First-principles data

Q: What does PBEsol (partly with r²SCAN force constants) + T-matrix and Boltzmann transport give for carbon on the oxygen site in baddeleyite-type hafnia (threefold-coordinated O site, -2 charge state, free-carrier scattering neglected, defect concentration 1×10²⁰ cm⁻³, directionally averaged) (remark: the same calculation in r2SCAN missed its lab check on dopants that give free carriers; the defect's scattering is probably a little low; the host's anharmonic force constants fit less well than usual)?
A: The reduction in lattice thermal conductivity at 300 K is 17 % and the increase in inverse thermal conductivity at 300 K is 16 m K/kW.

Task: estimate the r²SCAN-D4//PBE0-D3(BJ) result for the gas-phase reaction TeH(NiPr2) → TeH2 + iPrN=CMe2 (remark: not checked against measurements).
Answer: reaction enthalpy at 298 K 6.0 kJ mol⁻¹

Task: estimate the r²SCAN+rVV10 result for a regular Si-O bond near the interface of HfO2/SiO2 on Si0.75Ge0.25(001) strained to Si (0.5 Å into the amorphous SiO2 from interface 1, the upper (001) face of Si0.75Ge0.25 against SiO2, total charge 0, reaction: Si-O + H2 → Si-H + H-O) (remark: one path at one site in one model; may include a change elsewhere in the stack; not checked against measurements).
Answer: transition-state energy relative to the isolated neutral site and gas-phase H2 1.93 eV and FS energy referenced to the separated reactants, neutral site and gas-phase H2 1.08 eV

Q: What does DD-PBE0 on r²SCAN geometries give for interstitial La in amorphous SiOCN containing 11% H (in charge state +1, EF = (E_VBM + E_CBM)/2, averaged over the most favourable site per cell) (remark: not checked against measurements; the glass is a bond-switching model)?
A: The E_sol (ref. free La atom) is -6.29 eV.

Q: What does r²SCAN+rVV10 give for the etch step (*O)2SiF2 + CF4(g) → (*O)SiF3 + *OCF3 (CF4 breaking the Si-O back bond; once the site has reacted with 1 HF) on α-cristobalite SiO2(101) with 4.9 single silanols per nm² (1.63 nm² cell)?
A: The ZPE correction to the activation energy from the adsorbed state is -0.01 eV, the ZPE(TS) − ZPE(separated reactants) is 0.00 eV, the ΔZPE_ads (before reaction) is 0.01 eV and the ΔZPE of reaction, from isolated reactants to product is 0.03 eV.

Q: What does HISS give for Si DB with N_2O backbonding near the Si4O5N2/Si(001) interface (1.9 Å into the amorphous Si4O5N2 from interface 1, total charge +1, reaction: Si-H + H on an anion → bare Si + H2) (remark: one path at one site in one model; the bonds that change differ from those named; not checked against measurements)?
A: The energy of the transition state relative to the final state is 1.20 eV.

Q: What does PBE0-D3(BJ) give for the gas-phase reaction SiH3(Me-amd) → SiH2(Me-amd) + H (Me-amd: N,N'-dimethylacetamidinato)?
A: The bond dissociation enthalpy (BDE) at 298 K is 357.2 kJ mol⁻¹ and the molar reaction entropy Δ_rS_m at 298 K and 1 bar is 125 J/(mol K).

Task: estimate the PBE0-D3(BJ)//ωB97X-D3(BJ) result for the reactant complex of the gas-phase ligand exchange Ir(MeCp)(chd) + AlCl3 → Ir(chd)Cl + Al(MeCp)Cl2 (singlet; chd: 1,3-cyclohexadiene) (remark: not checked against measurements).
Answer: relative enthalpy ΔH at 298 K (isolated reactants taken as zero) -74.2 kJ mol⁻¹